formula, symmetry, method, result, expt.
ScTiGe, P4/nmm, PBE, ρ 4.90 g/cc; formation energy with respect to competing phases -22 meV per atom; cohesive energy Ec 5.10 eV atom⁻¹; DOS at EF 0.79 per eV per atom, -
Tl2HgS2, Cmce, rev-vdW-DF2, ρ 7.28 g/cc; formation energy with respect to competing phases 53 meV per atom, -
RbAuO2, Cmcm, r²SCAN+rVV10, ρ 6.34 g/cc; formation energy with respect to competing phases -99 meV per atom; cohesive energy Ec 3.48 eV atom⁻¹, "density = 6.2 g/cm³ (KCuO2 type, X-ray diffraction)"
MnF3, P3121, r²SCAN+U, ρ 3.25 g/cc; formation energy with respect to competing phases 20 meV per atom, "MnF3 (triclinic, distorted rhombohedral, P-1): density = 3.66 g/cm³ (powder, X-ray diffraction)"
EuIrSnGe, Cmc21, r²SCAN, ρ 10.19 g/cc; formation energy with respect to competing phases 74 meV per atom; cohesive energy Ec 4.75 eV atom⁻¹; DOS at EF 0.54 per eV per atom, -
α-AlO(OH), -, r²SCAN+rVV10, ρ 3.41 g/cc; formation energy with respect to competing phases -23 meV per atom; cohesive energy Ec 5.49 eV atom⁻¹, "density = 3.4 g/cm³ (diaspore, specific gravity)"
Mn2V5O8, C2/m, r²SCAN+U, ρ 5.01 g/cc; formation energy with respect to competing phases 66 meV per atom, -
Li2MgGe, F-43m, PBE, ρ 2.74 g/cc; cohesive energy Ec 2.45 eV atom⁻¹; DOS at EF 0.04 per eV per atom, -
MgCrNb2O6, R3, r²SCAN, ρ 5.44 g/cc; formation energy with respect to competing phases 188 meV per atom; cohesive energy Ec 6.05 eV atom⁻¹; DOS at EF 0.35 per eV per atom, -
Li2Si2O5, P1, PBEsol, ρ 2.26 g/cc, Li2Si2O5 (phase not stated): density = 2.454 g/cm³
NaAuO2, Pmma, r²SCAN, ρ 7.54 g/cc; cohesive energy Ec 3.40 eV atom⁻¹, -
ThNI, R-3m, r²SCAN+rVV10, ρ 7.85 g/cc; formation energy with respect to competing phases 99 meV per atom; cohesive energy Ec 6.19 eV atom⁻¹, -
MnFeCoGe, F-43m, r²SCAN, ρ 8.82 g/cc; formation energy with respect to competing phases 129 meV per atom; cohesive energy Ec 4.20 eV atom⁻¹; DOS at EF 0.48 per eV per atom, -
LuThFe4, F-43m, r²SCAN, ρ 10.61 g/cc; formation energy with respect to competing phases 73 meV per atom; cohesive energy Ec 4.81 eV atom⁻¹; DOS at EF 0.97 per eV per atom, -
beta-MnO2, P42/mnm, r²SCAN, ρ 5.25 g/cc; cohesive energy Ec 4.98 eV atom⁻¹, "density = 5.026 g/cm³ (pyrolusite, specific gravity), cohesive energy = 4.4716 eV per atom (tetragonal, 0 K)"
Ca2C3, C2/m, r²SCAN+rVV10, ρ 2.68 g/cc; formation energy with respect to competing phases -166 meV per atom; cohesive energy Ec 5.81 eV atom⁻¹, -
Hg5O4Cl2, C2/m, r²SCAN+D4, ρ 8.54 g/cc, "Hg5O4Cl2 (pinchite, Ibam): density = 9.5 g/cm³ (natural mineral specimen, specific gravity)"
BaPb, P4/mmm, PBE, ρ 7.38 g/cc; formation energy with respect to competing phases 69 meV per atom; cohesive energy Ec 2.95 eV atom⁻¹; DOS at EF 0.46 per eV per atom, -
Sr3Fe2O4Cl2, I4/mmm, r²SCAN+U, ρ 4.62 g/cc; formation energy with respect to competing phases 41 meV per atom, -
LaC9, P6/mmm, r²SCAN, ρ 3.54 g/cc; cohesive energy Ec 7.31 eV atom⁻¹; DOS at EF 0.12 per eV per atom, -
KScSe2, R-3m, r²SCAN+rVV10, ρ 3.91 g/cc; cohesive energy Ec 4.53 eV atom⁻¹, -
FeS2O6F2, P-1, r²SCAN+U, ρ 2.74 g/cc; formation energy with respect to competing phases -24 meV per atom, -
RuRh3ZnAl3, R-3m, r²SCAN, ρ 8.74 g/cc; cohesive energy Ec 5.26 eV atom⁻¹; DOS at EF 0.299 per eV per atom, -
CsS, Immm, PBE, ρ 3.11 g/cc; formation energy with respect to competing phases -61 meV per atom; cohesive energy Ec 2.85 eV atom⁻¹, density = 3.83 g/cm³
Rb4PdC16Cl6, Cm, r²SCAN, ρ 2.72 g/cc; formation energy with respect to competing phases 28 meV per atom; cohesive energy Ec 5.79 eV atom⁻¹, -
TiW2Os, F-43m, PBE, ρ 16.24 g/cc; formation energy with respect to competing phases 127 meV per atom; cohesive energy Ec 7.84 eV atom⁻¹; DOS at EF 0.34 per eV per atom, -
CaIr4ZnB4, F222, r²SCAN, ρ 10.79 g/cc; formation energy with respect to competing phases 104 meV per atom; cohesive energy Ec 6.14 eV atom⁻¹; DOS at EF 0.13 per eV per atom, -
YbNiH6, R-3m, r²SCAN, ρ 6.33 g/cc; cohesive energy Ec 2.83 eV atom⁻¹; DOS at EF 0.319 per eV per atom, -
NaCuO2, C2/m, r²SCAN, ρ 4.32 g/cc; cohesive energy Ec 3.82 eV atom⁻¹, -
MoO(P2O7), P1, r²SCAN+U, ρ 3.07 g/cc; formation energy with respect to competing phases 23 meV per atom, -
HoLuS3, R32, r²SCAN+rVV10, ρ 6.01 g/cc; formation energy with respect to competing phases 21 meV per atom, -
HfAu, P4/nmm, r²SCAN, ρ 16.17 g/cc; cohesive energy Ec 5.48 eV atom⁻¹; DOS at EF 0.47 per eV per atom, -